[SCAN+rVV10] Zr3MoC2N2 (space group No. 1), neutral Zr_Mo, 32-atom cell, from the pure elements (remark: doubtful: it includes the strain energy of another functional's geometry): formation energy = -3.14 eV
[SevenNet-l3i5 (machine-learned potential)] Sr3Sc2Cu2O5Se2 (space group No. 139), neutral V_Sc, 28-atom cell, from the pure elements: formation energy = 10.69 eV
[DFT-r2SCAN] ordered Ga0.5Al0.5P0.5Sb0.5 (space group No. 115), neutral Ga_i, 32-atom cell, from the pure elements: formation energy = 2.39 eV
[r2SCAN+rVV10] In3Ga4AsSb6 (space group No. 8), neutral V_Ga (site 3 of 4), 42-atom cell, from the pure elements (remark: doubtful: it includes the strain energy of another functional's geometry): formation energy = 2.57 eV
[DFT-HSE06] Mg3MnN3 (space group No. 143), neutral V_Mn, 42-atom cell, from the pure elements (remark: doubtful: it includes the strain energy of another functional's geometry): formation energy = 5.01 eV
[DFT-HSE06] Ge4Si3 (space group No. 8), neutral V_Si (site 4 of 6), 42-atom cell, Ge-rich (remark: doubtful: it includes the strain energy of another functional's geometry): formation energy = 3.73 eV
[DFT-PBEsol] BaPdGa6 (space group No. 123), neutral Pd_Ga (next to 3 Ga and 2 Pd), 32-atom cell, from the pure elements: formation energy = 0.10 eV
[DFT-PBEsol] Co2PdNi (space group No. 119), neutral V_Co (site 2 of 2), 32-atom cell, from the pure elements: formation energy = 1.54 eV